Calculated properties

According to PET-OMat-S (machine-learned potential), a neutral Ga vacancy in WMn2Ga in Fm-3m (32-atom cell, from the pure elements) has a formation energy E_f of 3.15 eV. According to HSE, In_Y[0] in monoclinic YInGeS4 in P2_1 (pure-element reservoirs, 28-atom supercell) (remark: doubtful: it includes the strain energy of another functional's geometry) has a formation energy E_f of 4.71 eV. At the HSE level, V_S[0] (site 2 of 8) in trigonal Mg2HgZn5S8 in P3m1 (pure-element reservoirs, 64-atom supercell) (remark: doubtful: it includes the strain energy of another functional's geometry) shows a formation energy E_f of 2.36 eV. At the HSE level, V_Sc[0] in tetragonal ScTi2PtN in I4/mcm (pure-element reservoirs, 30-atom supercell) (remark: doubtful: it includes the strain energy of another functional's geometry) shows a formation energy E_f of 4.20 eV. At the mBEEF level, a neutral Sc-on-In antisite (site 1 of 2) in ScIn2AlN4 in P2/m (32-atom cell, from the pure elements) (remark: doubtful: it includes the strain energy of another functional's geometry) shows a formation energy E_f of -4.68 eV. According to r²SCAN, a neutral Al-on-P antisite (site 2 of 5) in AlB6P5As2 in Cm (42-atom cell, from the pure elements) has a formation energy E_f of 1.75 eV. According to optPBE-vdW, a neutral Xe interstitial in Zr2S3 in P-31c (40-atom cell, S-rich) (remark: doubtful: it includes the strain energy of another functional's geometry) has a formation energy E_f of 5.69 eV. According to r²SCAN, V_B[0] in tetragonal AgBGeO4 in I-4 (pure-element reservoirs, 28-atom supercell) has a formation energy E_f of 7.77 eV. At the GGA-PBEsol level, V_Al[0] (site 2 of 2) in orthorhombic ordered In0.625Al0.375As in P222 (pure-element reservoirs, 32-atom supercell) shows a formation energy E_f of 3.61 eV. At the HSE level, Ga_i[0] in tetragonal SrPd2ZnGa in I-4m2 (pure-element reservoirs, 25-atom supercell) (remark: doubtful: it includes the strain energy of another functional's geometry) shows a formation energy E_f of 0.85 eV. According to PET-OMat-S (machine-learned potential), a neutral Ga vacancy (site 7 of 7) in Ga7PAs6 in R3m (42-atom cell, from the pure elements) has a formation energy E_f of 2.93 eV. According to HSE, a neutral Si vacancy (next to 2 Ge, 3 Mo, 3 Si and 2 Ta) in Ta2MoGe2Si4 in C2 (27-atom cell, from the pure elements) (remark: doubtful: it includes the strain energy of another functional's geometry) has a formation energy E_f of 1.56 eV. At the GGA-PBEsol level, Pt_Cu[0] (site 1 of 3) in orthorhombic Pt6Cu5As in Immm (pure-element reservoirs, 36-atom supercell) shows a formation energy E_f of 0.25 eV. At the HSE level, V_S[0] in triclinic ZnIn2SSe3 in P1 (pure-element reservoirs, 35-atom supercell) shows a formation energy E_f of 2.19 eV. At the GGA-PBEsol level, Sn_i[0] in monoclinic Au2CuSn4 in C2/m (pure-element reservoirs, 28-atom supercell) shows a formation energy E_f of 1.67 eV. At the BEEF-vdW level, V_Zr[0] (12-fold site) in monoclinic Zr8N2O in C2/m (pure-element reservoirs, 33-atom supercell) (remark: doubtful: it includes the strain energy of another functional's geometry) shows a formation energy E_f of 2.62 eV. According to GGA-PBEsol, Cu_Ni[0] in tetragonal NiAg2Cu4 in I4mm (pure-element reservoirs, 35-atom supercell) has a formation energy E_f of -0.09 eV. At the GGA-PBEsol level, Ni_i[0] in nickel (Ni) (pure-element reservoirs, 27-atom supercell) (remark: doubtful: two programs disagree under PBEsol) shows a formation energy E_f of 5.93 eV. According to GGA-PBEsol, C_N[0] (site 1 of 4) in monoclinic Zr3Nb2CN4 in Cm (pure-element reservoirs, 30-atom supercell) has a formation energy E_f of 1.46 eV. According to r²SCAN+SOC, V_Si[0] (site 5 of 8) in monoclinic SnGe5Si8 in Cm (pure-element reservoirs, 28-atom supercell) (remark: doubtful: it includes the strain energy of another functional's geometry) has a formation energy E_f of 1.97 eV. At the r²SCAN level, a neutral Si vacancy (site 3 of 3) in SiSn in P2/m (24-atom cell, Sn-rich) shows a formation energy E_f of 0.66 eV. At the r²SCAN+rVV10 level, a neutral Si vacancy in Cu2MnSiS4 in I-42m (32-atom cell, from the pure elements) shows a formation energy E_f of 3.90 eV. According to MACE-MPA-0 (machine-learned potential), V_Hf[0] in tetragonal Hf4Mn in I4/m (25-atom simulation cell, Hf-rich chemical potentials) has a formation energy E_f of 2.43 eV. At the GGA-PBEsol level, a neutral O vacancy (site 3 of 4) in Hf2TaNbO8 in Cmm2 (24-atom cell, from the pure elements) shows a formation energy E_f of 6.13 eV.